## orthorhombic Sn2InNi2(100) (Pmmn), 4.4 Å film
HSE06 hybrid DFT results
D(E) averaged from about 0.2 eV below to about 0.2 eV above E_F: 0.478 states/eV per atom

## Zr4AlC2Sb (P-6m2)
BEEF-vdW results
D(E) averaged from about 0.4 eV below to about 0.4 eV above E_F: 0.426 states/eV per atom

## tetragonal IrBa2O4(001) (I4/mmm), 19.8 Å film
MACE-MPA-0 (machine-learned potential) results
E_surf: 0.43 J/m²

## monoclinic BiFeSc4 (C2/c)
HSE06 hybrid DFT results
D(E) averaged from about 0.4 eV below to about 0.4 eV above E_F: 0.597 states/eV per atom

## orthorhombic Sn2AuCu4Ag (Amm2), Mg_Ag center, 1 in 4
r2SCAN meta-GGA results
a-axis lattice constant: 4.375 angstrom
b-axis lattice constant: 5.925 angstrom
lattice parameter c: 9.739 angstrom
avg. dopant–NN distance (12 neighbors): 2.878 angstrom
relative change in volume per atom: 0.413 %

## SnSi2GeSe8 (C2)
DFT (PBEsol) results
heat of formation: -0.33 eV per atom

## triclinic InAlGa10Sb8As4 (P1)
DFT (PBEsol) results
heat of formation: -0.15 eV per atom

## cubic CoRuTiGe (F-43m)
r2SCAN meta-GGA results
total magnetic moment per atom: 0.25 μB per atom